Calculated properties

- 4H-SiC, Si–Mg defect pair (Si_{C}–Mg_{Si}), carbon and silicon sites both quasi-cubic, net magnetic moments of 1 and 0 μB for charge states +1 and 0 respectively, charge state +1 in a metastable configuration: HISS (remark: one charge is never the lowest (negative U); from an extrapolated curve; such barriers missed their lab check, and real ones can be far lower) classical barrier for hole capture at charge state 0 (configuration-coordinate diagram) 0.21 eV
- β-Si₃N₄(0001) surface with 6.0 NH₂/nm² and 6.0 NH/nm², reaction N-H* + Si(OMe)4 → N-Si(OMe)3* + MeOH (first ligand exchange), slab area 1.50 nm² per cell: HSE06-D3(BJ)//r2SCAN+rVV10 theoretical HOMO–LUMO gap of the thin slab before reaction (including surface states) 4.14 eV, ε_HOMO of the starting slab relative to the vacuum level -4.87 eV, lowest unoccupied energy level of the starting slab with respect to vacuum -0.73 eV, theoretical band gap Eg of the thin slab with surface states at the transition-state geometry 4.23 eV, theoretical post-reaction bandgap of the thin slab with surface states included and any volatile product desorbed 4.17 eV, vacuum-aligned highest occupied eigenvalue of the slab in the final state without any gas-phase product -4.95 eV
- ScCp2Cl adsorbed on Al/Sc-terminated Al3Sc(111) precovered with 10.3 Sc per nm², 2.03 nm² cell: rev-vdW-DF2 (remark: the program warned about an electronic state; an adsorbed state may be short-lived; it may split as it lands) internal C-H bond length of the adsorbate 1.17 Å, internal Sc-Cl bond length of the adsorbate 2.76 Å
- MgO, Au substituting for Mg (Au_{Mg}), net magnetization 1 μB (q = 0), 0 μB (q = -1): HISS (remark: such values missed their lab check) vertical transition energy for radiative electron capture, initial charge state 0 2.15 eV, optical ionization energy (vertical) for electron detrapping from charge -1 5.16 eV, vertical photoluminescence energy for hole capture at charge -1 2.66 eV, optical ionization energy (vertical) for hole detrapping from charge 0 5.66 eV
- HfZrO₄ (space group Pc), Ta–C defect pair (Ta_{Hf}–C_{O}), polar orthorhombic phase, Hf and Zr in alternate (001) planes, charge -3, on the O site with 2 Hf at 2.13 to 2.25 Å and 2 Zr at 2.13 to 2.26 Å, atom: O with 1 Hf at 2.05 Å, 1 Ta at 2.13 Å, 2 Zr at 2.18 to 2.44 Å and 3 O at 2.46 to 2.56 Å, 2.1 Å from the defect: PBEsol ΔSCF on r2SCAN geometries (remark: such values missed their lab check) O 1s XPS chemical shift vs. the equivalent site in the defect-free crystal -0.22 eV, O 1s core-level binding energy shift relative to the average over O sites in the perfect crystal -0.44 eV
- a-In–Ga–Zn–O with cation ratio In:Ga:Zn = 5:1:3, O atom (of those within 4 Å) whose 1s level changes most at an O vacancy (charge 0): r2SCAN with a full core hole (remark: such values missed their lab check; a learned potential made the glass; some sites may ionize in a larger cell; some sites aren't minima in HSE06) O K-edge XANES onset energy shift with respect to the same atom in the defect-free host, 21-site average -0.35 eV, minimum signed shift among 21 sites of the O K-edge NEXAFS onset from that of the same atom in the defect-free cell -1.09 eV, chemical shift of the O K absorption edge onset relative to the same atom with no defect (top of the range over 21 sites) 0.17 eV, 1σ spread in the O K-edge onset shift across 21 sites 0.29 eV, O K-edge onset shift relative to the same atom without the defect, averaged over the 6 sites bonded to 2 In and 1 Ga -0.21 eV, O K-edge onset shift relative to the same atom without the defect, averaged over the 5 sites bonded to 3 In and 1 Zn -0.44 eV
- amorphous HfO₂ surface with 6.7 OH groups per square nanometer, reaction O-H* + Si2Cl6 → O-Si(SiCl3)Cl2* + HCl (first ligand exchange; SiCl3 = trichlorosilyl), slab area 1.19 nm² per cell: r2SCAN+rVV10 (remark: one patch of a glass that a learned potential made) ZPE contribution to the adsorption energy of the intact reactant 0.04 eV
- monoclinic-phase (001) HfO₂ on top of a-SiO₂, O vacancy (charge +2; 4.9 Å into the amorphous SiO2 from the interface; nearest its centre are O at 2.1 Å, Si at 2.2 Å and Si at 2.3 Å) in a stack: PBEsol on HSE06 geometries (remark: atoms' shifts narrowly missed their lab check; one small model of the interface) initial-state shift in the 1s binding energy of one oxygen atom caused by the defect centered 3.0 Å away 2.76 eV, initial-state shift in the 1s binding energy of one oxygen atom caused by the defect centered 3.1 Å away 1.07 eV, initial-state shift in the 1s binding energy of one oxygen atom caused by the defect centered 3.3 Å away 2.59 eV, initial-state shift in the 1s binding energy of one oxygen atom caused by the defect centered 3.4 Å away 0.86 eV, initial-state shift in the 2p binding energy of one silicon atom caused by the defect centered 3.5 Å away 1.23 eV, initial-state shift in the 2p binding energy of one silicon atom caused by the defect centered 3.6 Å away 1.40 eV
- amorphous gallium zinc oxide with an atomic Ga:Zn ratio of 1:2, O atom (neighbours Zn at 1.90 Å (which has 4 O), Zn at 1.92 Å (4 O), Zn at 1.93 Å (4 O)), defect-free, melt-quenched sample 7, broadened by 1 eV, energy scale aligned to the experimental peak of ZnO: LAK with a full core hole on r2SCAN geometries (remark: not checked against measurements; a learned potential made the glass) σ_peak (O K-edge absorption, 1st of 3 peaks) 0.79 Mb, O K-edge XAS peak cross-section (peak 2 of 3) 0.88 Mb, O K-edge absorption cross section at the 3rd of 3 peaks 0.62 Mb
- OH-terminated α-cristobalite SiO₂(101), 4.9 single SiOH/nm², reaction Co(CO)3(NO) → Co(CO)2(NO)* + CO (neutral ligand's displacement), periodic surface cell, 1.63 nm²: HSE06-D3(BJ)//r2SCAN+rVV10 (remark: not checked against measurements; its electronic state is in doubt) pre-reaction adsorption energy, negative when bound -0.51 eV, reaction energy from separated reactants to separated products 0.57 eV, energy change from separated reactants to products still adsorbed on the surface 0.40 eV, desorption energy E_des (gaseous product) 0.17 eV
- a-In–Ga–Zn–O with cation ratio In:Ga:Zn = 1:4:1, O atom (of a hydroxyl; neighbours Ga at 1.93 Å (which has 5 O), In at 2.30 Å (6 O); H at 0.967 Å; 0.97 Å from the defect) at interstitial H (charge +1; as a hydroxyl; nearest metals Ga at 2.4 Å, In at 2.8 Å, Ga at 2.8 Å, Ga at 3.0 Å and In at 3.1 Å): DFT-r2SCAN (remark: not checked against measurements; a learned potential made the glass; without the cell's charged background, about 0.2 eV higher per unit of positive charge; with the core hole its sign may differ) O 1s binding energy shift in the initial-state approximation, relative to the O mean in the pristine film 0.69 eV, initial-state contribution to the O 1s binding energy shift, referenced to the same atom with no defect present 1.22 eV
- amorphous In₂O₃, In atom (with a share of the trapped electrons; neighbours O at 2.12, 2.13, 2.19 and 2.38 Å; nearest metal In at 2.77 Å; 4.03 Å from the defect) at interstitial H (charge -1; as a hydroxyl; nearest metals In at 2.7 Å, In at 2.8 Å, In at 2.9 Å, In at 3.2 Å and In at 3.7 Å): DFT-r2SCAN (remark: such values missed their lab check, which had only other elements; a learned potential made the glass; metals trap two of the electrons, and in HSE06 such forms are almost never as stable as charge +1) ¹¹⁵In NMR quadrupolar coupling parameter C_Q -303 MHz, asymmetry parameter of the nuclear quadrupole interaction 0.20